First-principles data

polar orthorhombic (Pca21) Hf0.5Zr0.5O2 with La on 6.25% of the cation sites and compensating vacancies on 1.56% of the O sites ((111) film at -1% biaxial strain, one quasi-random Hf15Zr15La2O63 cell, single domain, axis 1 the long one and 3 along the polarization as counted from fluorite) was studied in r2SCAN (remark: not checked against measurements), where its piezoelectric constant e33 equals -1.49 C/m², its piezoelectric constant e31 equals -1.53 C/m², its piezoelectric constant e32 equals -1.73 C/m², its piezoelectric constant e15 equals -0.45 C/m² and its piezoelectric constant e24 equals 0.63 C/m².

Within r2SCAN, polar o-HfO2 with 6.25% of the cations replaced by Al and 1.56% of the O sites left vacant as compensation ((001) film, -3% biaxial strain, Hf30Al2O63 SQS cell, single domain, axis 1 = long axis, axis 3 ∥ P (fluorite reference)) (remark: not checked against measurements) is found to have a piezoelectric constant e33 of -0.03 C/m², a piezoelectric constant e31 of -0.30 C/m², a piezoelectric constant e32 of -1.50 C/m², a piezoelectric constant e15 of 0.09 C/m² and a piezoelectric constant e24 of 1.03 C/m².